According to r2SCAN+rVV10, Cs2PaUSe4 (P2/m) has a density of states at the Fermi level with spin-orbit coupling of 0.42 per eV per atom.